[LDA on r²SCAN geometries] hafnium diboride (P6/mmm), [0001](11-20) slip, cut between adjacent atomic planes with a spacing of 1.57 Å (remark: not checked against measurements): unstable stacking-fault energy, relaxed only along the normal = 3902 mJ/m²
[r²SCAN+rVV10 + transition-state theory with a kT/h prefactor] an O vacancy near the interface of amorphous SiO2 on amorphous InGaZnO4, 5.9 Å into the amorphous SiO2 from interface 2, total charge 0, reaction: Si-Si + H2O → Si-OH + H-Si (remark: one path at one site in one model; not checked against measurements): decadic logarithm of the forward rate constant in 1/s, corrected for zero-point energy, at 125 °C = -8.8, decadic logarithm of the forward rate constant in 1/s, corrected for zero-point energy, at 400 °C = 0.3, zero-point-corrected log10 of the reverse reaction rate in s⁻¹ at 125 °C = -9.5, zero-point-corrected log10 of the reverse reaction rate in s⁻¹ at 400 °C = -0.1
[HSE06 ΔSCF on r²SCAN geometries] amorphous gallium zinc oxide with an atomic Ga:Zn ratio of 2:1, random atom, non-defective (remark: not checked against measurements; a learned potential made the glass): mean Ga 2p binding energy of 4 sites minus that of all Ga atoms in the defect-free film = -0.16 eV, Ga 2p core-level binding energy shift relative to the Ga average in the defect-free film (minimum over 4 sites) = -0.50 eV, Ga 2p chemical shift with respect to the average Ga 2p binding energy in the defect-free film, highest of 4 sites = 0.28 eV, dispersion (1 s.d.) of gallium 2p core-level shifts among 4 sites = 0.32 eV, mean O 1s binding energy of 16 sites minus that of all O atoms in the defect-free film = -0.09 eV, O 1s core-level binding energy shift relative to the O average in the defect-free film (minimum over 16 sites) = -0.79 eV
[ωB97X-D3(BJ)] gaseous Ta(O)Me⁻, doublet, anion of: methyloxotantalum: Ta Hirshfeld charge = -0.15 e, O Hirshfeld charge = -0.51 e, Hirshfeld fragment charge of the CH3 ligand = -0.35 e, Hirshfeld N_α − N_β for the Ta atom = 0.99, Hirshfeld N_α − N_β for the O atom = -0.01, Hirshfeld spin population of the methyl group = 0.02
[r²SCAN with HSE06 band edges] diamond cubic elemental silicon (Fd-3m), point defect Br_Si (remark: a charge may not be stable): highest stable charge state = 2 e
[DFT-r2SCAN] indium gallium zinc oxide (P2/m), point defect Nb_Ga, no cation disorder, lowest-energy defect geometry at each charge (remark: not checked against measurements): relaxation volume of the defect with charge +2, electron chemical potential at the VBM = 12.7 Å3, V_rel (q = +2, E_F = CBM) = 19.1 Å3, dE_f/dε_∥ ((001) biaxial strain, tension positive, charge state +2, E_F = E_VBM) = 95 meV/%, dE^f/dε under [100] uniaxial tension, charge state +2, E_F = E_V = 16 meV/%
[DFT (LDA)] monoclinic (P21/c) HfO2 where Al and Gd occupy 3.12% and 3.12% of the cation sites and compensating vacancies occupy 1.56% of the O sites, zero stress, one Hf30AlGdO63 special quasirandom structure (SQS) (remark: not checked against measurements): minimum pseudocubic lattice parameter = 5.060 Å, intermediate-length cell edge in the pseudocubic setting = 5.137 Å, length of the longest pseudocubic cell edge = 5.206 Å
[r²SCAN+rVV10] hydroxylated MgO(111), with 13.1 bridging OH per nm², etch step *Mg + *OH + HBr(g) → *Mg-Br + H2O(g) (HBr turning OH into H2O), in-plane cell area of 0.91 nm² (remark: not checked against measurements): E(separated products) − E(separated reactants) = -0.38 eV
[r²SCAN-D4//PBE0-D3(BJ)] gas-phase reaction GeMe4 + HF → GeMe3F + CH4: reaction enthalpy change, ΔH_rxn (298 K) = -105.3 kJ/mol
[DFT-HSE06] β-trisilicon tetranitride, Si_N-H_i associate, lowest-energy configuration for each charge state (remark: not checked against measurements): change in defect formation energy at -1.5% volumetric strain under hydrostatic deformation, charge state 0 = 366 meV, change in defect formation energy at +1.5% volumetric strain under hydrostatic deformation, charge state 0 = -365 meV, change in defect formation energy at -2% biaxial strain in the (001) plane for charge state 0 = 676 meV, change in defect formation energy at +2% biaxial strain in the (001) plane for charge state 0 = -684 meV, strain-induced shift in formation energy for the lowest-energy defect orientation, uniaxial stress along [100], -1% strain, q = 0 = -36 meV, strain-induced shift in formation energy for the lowest-energy defect orientation, uniaxial stress along [100], +1% strain, q = 0 = -210 meV
[r²SCAN+rVV10//rev-vdW-DF2] cleavage of adsorbed SiCl2OCH(CH2N(CH3)2)(CH3) into surface-bound 1-dimethylamino-2-propoxide and SiCl2 fragments on Ni/Si-terminated NiSi(111), dmap: 1-dimethylamino-2-propoxide (remark: the same calculation in rev-vdW-DF2 missed its lab check): forward barrier E_a,fwd, referenced to the adsorbed reactant = 0.44 eV
[optB88-vdW on rev-vdW-DF2 geometries] clean monoclinic ZrO2(-111), ordered monolayer of the thiol C11H24S (R-SH → RS* + H*, R = undecyl, H* on a surface anion), coverage 2.25 molecules nm⁻², 1 per surface cell (remark: not checked against measurements): monolayer formation energy per molecule from the uncoated substrate and the vapor (negative values favorable) = -2.68 eV
[LC-ωPBE-D3(BJ)/SMD//B3LYP-D4 with no outer waters] the aqueous equilibrium [Y(H2O)8]³⁺ + C5H7O2⁻ ⇌ [Y(C5H7O2)(H2O)6]²⁺ + 2 H2O, ligand, in any protonation state: acetylacetonate (remark: the same calculation in ωB97M-V/SMD missed its lab check; the method's mean absolute error on like measurements is 8.8 log units): log10 of the complex formation constant at 25 °C = 15.5
[DFT-r2SCAN] amorphous In2O3, In atom (neighbours O at 2.04, 2.14, 2.18, 2.19 and 2.20 Å; nearest metal In at 3.23 Å; 2.89 Å from the defect) at interstitial H (charge +1; as a hydroxyl; nearest metals In at 2.5 Å, In at 2.5 Å, In at 2.7 Å, In at 2.8 Å and In at 2.9 Å) (remark: not checked against measurements; a learned potential made the glass; without the cell's charged background, about 0.2 eV higher per unit of positive charge; with the core hole its sign may differ): ΔE_B(In 1s, initial state) with respect to the pristine-film In average = 0.56 eV, In 1s binding energy shift without final-state effects, relative to the same atom in the absence of the defect = 0.39 eV
[RPBE] Ti at the Σ3 (111)[1-10] symmetric tilt grain boundary in fcc Al, one solute atom per 0.83 nm² (remark: the same calculation in r2SCAN missed its lab check; may depend on the cell's size): E_seg at the most favorable segregation site, relative to a substitutional site in bulk Al (negative if bound) = -0.04 eV
[DFT-r2SCAN] Pca2₁ HfO2 with 12.5% Al on cation sites, compensated by vacancies on 3.12% of O sites, film orientation (111), biaxial strain 0%, alloy model: one Hf28Al4O62 SQS, domain state: single, tensor axes: 1 = long axis, 3 = P direction from the fluorite reference (remark: not checked against measurements; a more distorted form of the stress-free polar phase is lower): piezoelectric strain coefficient d33,f of a clamped thin film, normal to the film plane = -2.74 pm/V